Calculated properties

With LDA, we obtain for polar orthorhombic (Pca21) ZrO2 with Tm on 18.8% of the cation sites and compensating vacancies on 4.69% of the O sites (stress-free, one quasi-random Zr26Tm6O61 cell) (remark: not checked against measurements; the polar phase is strongly distorted) a mean electronic dielectric constant of 5.24.

With PBEsol ΔSCF on r2SCAN+rVV10 geometries, we obtain for a surface Rh atom (bonded to 9 Rh, and to 2 C of the adsorbate; 0.1 Å above the adsorbate-free surface's top heavy atom; one of 2 alike) beside intact adsorbed pyridine on bare Rh(111) (coverage 1.01 per nm²) (remark: its lab check passed, but had no case like this) a Rh 3d5/2 core-level binding energy relative to E_F (calibrated against one experimental peak) of 307.09 eV and a Rh 3d5/2 binding energy shift relative to the substrate peak of -0.13 eV.

With ωB97M-V//ωB97X-D3(BJ), we obtain for the dissociative attachment process e + RhF2Cl → F⁻ + RhFCl in the gas phase (remark: not checked against measurements) a thermochemical onset at 0 K of -0.59 eV.

With PBEsol, we obtain for randomly placed interstitial C atoms in Al3Sc in Pm-3m (2.9 per 100 lattice sites) an RMS atomic displacement from lattice sites of 0.05 Å, a largest principal strain against the perfect crystal at equal volume (in any cell, uncertain by up to 2 points) of 0.5 %, an average number of Al neighbors per interstitial atom of 4 and an average number of Sc neighbors per interstitial atom of 2.

Calculations on MoCl5 adsorbed on a full inhibitor layer of aniline (bound by aniline → C6H6N* + ½ H2; 2.6 per nm²) on bare Mo(110) (1.54 nm² cell, gas at 10 Pa) with transition-state theory on rev-vdW-DF2//r2SCAN+rVV10 (remark: not checked against measurements; each molecule is taken to wait as the bound ion; the adsorbed precursor is ionized, so this holds only at about one per cell; with estimated vibrations) yield a common logarithm of the fraction of sites occupied by the intact molecule at equilibrium at 400 °C, disregarding reactions of -0.3.

With transition-state theory on r2SCAN+rVV10 (no better than guessing on published processes), we obtain for the initial uptake of trichloro(cyclopentadienyl)hafnium after the inhibitor bis(dimethylamino)dimethylsilane (100 Pa; a layer with a one-molecule gap in each cell wherever it stays) on bare W(110) as against amorphous SiO2 with 4.1 × 10¹⁴ OH/cm² (precursor pressure of 10 Pa) (remark: this method missed its lab check on sticking probabilities; first steps on ideal surfaces, not a film's selectivity; one patch of a glass that a learned potential made; the slab has a lower form; this approach missed its lab check on selectivity; uptake on SiO2 may be too high; uptake on W(110) may be too high) a log10 of the W(110)/SiO2 uptake rate ratio at 150 °C of 5.3, a log10 of the W(110)/SiO2 uptake rate ratio at 250 °C of 5.3 and a log10 of the W(110)/SiO2 uptake rate ratio at 350 °C of 5.3.

Calculations on the reaction Si-O + HF → Si-F + H-O of one molecule with one Si-O bond in carbon-doped oxide (SiCOH) with one CH3 per Si (amorphous Si22C22O33H66 model) (TS, one typical site with d(Si–O) = 1.62 Å and ∠Si–O–Si = 150° before reaction, attacked Si bound to 3 O + 1 C, leaving O to 2 Si) with r2SCAN+rVV10 (remark: the glass is a bond-switching model) yield an imaginary wavenumber ν̃‡ with the spectator glass atoms fixed of 190 cm-1, a separation between the Si under attack and the departing O of 1.80 Å, a Si···F separation of the attacked centre and the guest molecule's F of 1.95 Å, a distance between the F of the molecule and the transferred H of 1.38 Å and an O(leaving)–H(transferred) distance of 1.06 Å.

Calculations on pyrrole adsorbed on Si(100)-(2×1), with one H on each dimer atom (adsorbed as the whole molecule, 0.85 per square nanometre) with rev-vdW-DF2//r2SCAN+rVV10 (remark: not checked against measurements) yield an electronic adsorption energy ΔE_ads, exothermic negative of -0.28 eV.

With transition-state theory on optB88-vdW//r2SCAN+rVV10 (no better than guessing on published processes), we obtain for the initial uptake of (ethylcyclopentadienyl)(pyrrolyl)ruthenium with no inhibitor on bare Ru(0001) as against amorphous SiO2 with 4.1 × 10¹⁴ OH/cm² (precursor pressure of 10 Pa) (remark: r2SCAN+rVV10 missed its lab check on sticking probabilities; first steps on ideal surfaces, not a film's selectivity; one patch of a glass that a learned potential made; the slab has a lower form; this approach missed its lab check on selectivity; uptake on Ru(0001) may be too high; uptake on SiO2 is rough) a log10 of the Ru(0001)/SiO2 uptake rate ratio at 150 °C of 0.0 and a log10 of the Ru(0001)/SiO2 uptake rate ratio at 350 °C of 2.1.

Calculations on inverse perovskite Sc3InC (DFT-r2SCAN optimised crystal structure) with HSE06 (remark: its Fermi surface is small, so slight doping could change this greatly) yield a ρ₀λ figure of merit in the constant-mean-free-path approximation of 220 ×10⁻¹⁶ Ω m².

With LAK on r2SCAN geometries, we obtain for a Zn atom (bonded to 4 O; 3.70 Å from the defect) at an O vacancy holding one H (charge -1; as H on metal; the missing O was bonded to 1 Ga and 2 Zn; nearest metals Zn at 1.6 Å, Ga at 1.7 Å, Zn at 2.1 Å, Zn at 2.8 Å and Zn at 3.7 Å) in amorphous InGaZnO4 of low density (5.24 g/cm³) (remark: such values missed their lab check; a learned potential made the glass; it may ionize in a larger cell; metals trap two of the electrons, and in HSE06 such forms are almost never as stable as charge +1) a ⁶⁷Zn C_Q of 24.6 MHz.

With rev-vdW-DF2//r2SCAN+rVV10, we obtain for the reaction SiH4(g) → SiH3* + H* (dissociative adsorption) at the two atoms of one dimer (bare Si and bare Si) on clean Si(001)-(2×1) with one subsurface Sb atom just below the reaction site (in-plane supercell area 2.36 nm²) (remark: not checked against measurements) a binding energy before reaction (negative if bound) of -0.32 eV and a reaction energy from separated reactants to product of -1.79 eV.

Calculations on off-center Cl on Pt's site in Pt2Al3 in P-3m1 with r²SCAN (remark: not checked against measurements) yield an E_f − E_f,min for Cl sites, Pt-rich limit bounded by zero native defect formation energy of 0.56 eV, an E_f − E_f,min for Cl sites, Al-rich limit bounded by zero native defect formation energy of 0.00 eV and a ΔE_f relative to the most stable Cl site (midpoint chemical potentials) of 0.00 eV.

With PBE0-D3(BJ)//ωB97X-D3(BJ), we obtain for gaseous CuBr (name: copper monobromide) (remark: not checked against measurements; includes a large, rough spin-orbit shift) an adiabatic ionization energy of 9.47 eV.

With PBE0-D3(BJ), we obtain for the gas-phase reaction As(OiPr)3 → As(OH)(OiPr)2 + propene (remark: not checked against measurements) an enthalpy change of the reaction at 298 K of 68.2 kJ/mol and a ΔS(298 K, 1 bar) for the reaction of 185 J/(mol K).

With r2SCAN-D4//ωB97X-D3(BJ), we obtain for gaseous SiH2 (name: silylene) (remark: this method's mean absolute error is over its lab check's limit) a first vertical ionization energy of 9.28 eV and an electron affinity (adiabatic) of 1.38 eV.

Calculations on C in an interstitial position in monoclinic gallium oxide (total spin moment of 1 μB in the +3 charge state and 0 μB in the +2 charge state, with a metastable structure in the +3 charge state) with HSE06 (remark: one charge is never the lowest (negative U)) yield a (+2/+3) charge transition level above the VBM of 0.91 eV and a (+2/+3) charge transition level below the CBM of 3.30 eV.

Calculations on a Hf atom (bonded to 6 O at 1.93 to 2.26 Å; 6.6 Å into the amorphous HfO2 from the interface) in a stack of amorphous HfO2/monolayer WS2 stack with HSE06 on HSE06+D3(BJ) geometries (remark: one small model of the interface) yield a Hf IAO charge (ground state) of 1.54 e.

Calculations on a C atom (bonded to 3 H and C; one of 2 alike) of gaseous tricarbonyl(2,3-dimethylbutadiene)ruthenium (Ru(dmbd)(CO)3) (single molecule in vacuum) with PBEsol ΔSCF on r2SCAN+rVV10 geometries (remark: its lab check passed, but lacked some of these elements) yield a C 1s core ionization energy (vacuum-level reference, calibrated using one measured peak) of 290.91 eV and a C 1s core-level shift with respect to C bound to 4 H atoms in gaseous CH4 of 0.07 eV.

With RPBE, we obtain for cubic MgAg2Zn intermetallic in Fm-3m, No. 225 (remark: not checked against measurements) a ρ₀λ figure of merit in the constant-mean-free-path approximation of 9.14 ×10⁻¹⁶ Ω m².

Calculations on the etch step (*N)3Si(NH2) + HF(g) + H2O(g) → (*N)3SiF + H2O(g) + NH3(g) (HF replacing NH2, with H2O as the proton's relay) on amorphous Si3N4 with 4.3 NH2 and 4.3 NH per nm² (at the Si that starts bonded to N at 1.73, N at 1.73, N at 1.79 and N at 1.79 Å, whose 1.73 Å bond breaks, 1.16 nm² cell) with r2SCAN+rVV10 (remark: one patch of a glass that a learned potential made; one site of one small amorphous model; the surface is metastable, as it has a lower form) yield a ZPVE correction to ΔE_coads of the two molecules in the pre-reaction state of 0.19 eV.

With r2SCAN on HSE06 geometries, we obtain for a pair made of a Zn monovacancy and In substituting for Zn in ZnO (zinc oxide) (charge +1, spin 1, about Cs symmetry, nucleus: O with 3 Zn at 2.00 to 2.02 Å, with the most spin, mean of 2 alike) a ¹⁷O quadrupolar coupling constant C_Q of -7.04 MHz and a local spin population from Voronoi analysis of 0.584 electrons.

With PBEsol ΔSCF on r2SCAN+rVV10 geometries, we obtain for a W atom (in Cl3W; bonded to 3 Cl, and to 2 Ru and 2 Al of the surface) of reacted WCl5 (split into Cl3W (on Al and Ru) and 2 × Cl (on Al and Ru)) on bare RuAl(110) surface (adsorbed at a surface density of 1.00 × 10¹⁴ per cm²) (remark: not checked against measurements; other products may be lower; less sure for a transition metal in a compound) a XPS chemical shift of W 4f7/2 vs. W bonded to 6 F in WF6(g) (adsorbate-free surface work function added) of -7.86 eV.

With DD-RSH-CAM, we obtain for interstitial Si in InAl7N8 in Cm (an ordered alloy) a distance between Si and its nearest neighbor N in the +2 charge state of 1.70 Å, a distance between Si and its nearest neighbor N in the 0 charge state of 1.65 Å, a distance between Si and its nearest neighbor N in the -1 charge state of 1.71 Å and a distance between Si and its nearest neighbor N in the -2 charge state of 1.81 Å.

With r²SCAN, we obtain for vacancy-assisted Cu migration in cubic CoSi2 (cobalt disilicide) in Fm-3m, No. 225 (substituting for Si, as a complex with a vacant Si site) (remark: a structure wasn't relaxed in its final electronic state) a Bader atomic charge of copper in the transition-state configuration of -0.04 e, a local magnetic moment on Cu in the transition state of 0.0 μB, a V_rel (saddle point) of -2.5 Å^3, a shortest Cu–Si separation in the transition-state geometry of 2.40 Å and a shortest Cu–Co separation in the transition-state geometry of 2.44 Å.

Calculations on the fcc Ir(111)/bcc W(110)/fcc Ir(111) trilayer with a spacer 2 atomic planes thick (films in order from the bottom, supercell of 15/14/15 surface cells, strained ≤ 1.8% to match, close-packed rows of each film at 11° then 11° to those of the film below, lower and upper leads as twin variants) with PBEsol + Landauer transport (remark: the same calculation in r2SCAN missed its lab check on sharp joins of pure metals; an idealized interface) yield a specific resistance of 1.36 fΩ m², a 1 − T̄ (T̄ = mean electron transmission probability) of 72.1 % and a ballistic Landauer conductance per unit area of 0.5296 ×10¹⁵ S/m².

Calculations on gaseous IrI3⁻ (doublet, anion of: iridium triiodide) with ωB97X-D3(BJ) (remark: a ground state's spin is unsure) yield a net Hirshfeld charge on the Ir atom of -0.09 e, a lowest net atomic charge on I from Hirshfeld population analysis of -0.32 e, a highest Hirshfeld charge on any I atom of -0.27 e, a Hirshfeld spin population on the Ir atom of 0.84, a minimum I atomic spin population (Hirshfeld) of -0.02 and a maximum Hirshfeld atomic spin population for I of 0.09.

With ωB97M-V/SMD//B3LYP-D4 with no outer waters, we obtain for [Ce(C3H3O4)(H2O)7]²⁺(aq) (capped square antiprismatic, doublet, ligand bound by 2 carboxyl O, protonated at carboxyl O; ligand, in any protonation state: malonate) a HOMO eigenvalue of -9.198 eV, a LUMO eigenvalue (state may have diffuse character) of 0.216 eV, a solvation energy ΔE_solv in implicit solvent of -1067.3 kJ/mol and a dipole moment (origin at the center of mass) of 29.86 D.

Calculations on N-doped amorphous In-Ga-O (one N_O, In:Ga = 1:2) (average of 5 sites where the defect anion has 2 In and 2 Ga neighbors, Fermi level at the CBM, relative to ½N2 and ½O2) with HSE06 (remark: a learned potential made the glass; not checked against measurements, and a related check on crystals missed) yield an energy of formation for charge state -1 of 3.47 eV.

With PBEsol on r2SCAN+rVV10 geometries, we obtain for a Pca2_1 HfO2 (100) slab in vacuum (3 cation layers) (c as the polar axis, unpassivated) (remark: not checked against measurements) a parent bulk phase energy with the monoclinic (P21/c) bulk set to zero of 60.0 meV per cation.

With r2SCAN+rVV10//rev-vdW-DF2, we obtain for CH2C(C)CHO adsorbed on Ru(10-15) (remark: the same calculation in rev-vdW-DF2 missed its lab check) a formation energy taking CH4(g), H2O(g) and H2(g) as reference states of 3.51 eV.

Calculations on the Al + Ti system (two neutral atoms in free space) (lowest of the calculated electronic states) with scalar-relativistic r2SCAN yield a highest occupied one-electron energy level at an internuclear separation of 0.15 Å of -5.33 eV, a highest occupied one-electron energy level at an internuclear separation of 0.2 Å of -4.96 eV, a highest occupied one-electron energy level at an internuclear separation of 0.25 Å of -4.52 eV, a highest occupied one-electron energy level at an internuclear separation of 0.3 Å of -4.05 eV, a highest occupied one-electron energy level at an internuclear separation of 0.35 Å of -2.38 eV and a highest occupied one-electron energy level at an internuclear separation of 0.4 Å of -2.62 eV.